Calculated properties

Calculations on monolayer α-In2Se3-type Ga2S2Se whose planes run S, Ga, Se, Ga, S from the bottom (coherent polarization reversal at fixed lattice) with HSE06 on r2SCAN+rVV10 geometries (remark: not checked against measurements; not at this method's own saddle) yield a ferroelectric switching barrier of 56.51 meV per 5-atom cell. Calculations on 1L Al2SeTe2 (α-In2Se3 prototype, bottom→top Se-Al-Te-Al-Te) (fixed-lattice uniform reversal, polar form with bottom tetrahedral metal) with GGA-PBEsol (remark: not checked against measurements; rough, as the gap is nearly or fully closed; the gap closes away from the polar form, so it's sensitive to the k-mesh) yield a forward switching barrier from the polar form of 116.37 meV per 5-atom cell and a reverse switching barrier (reversed → polar) of 41.04 meV per 5-atom cell.